DFT results

tetragonal AuTaTi$_{2}$ (space group P4/mmm, no. 123)
functional: DFT-r2SCAN
net moment: 0.00 μB per atom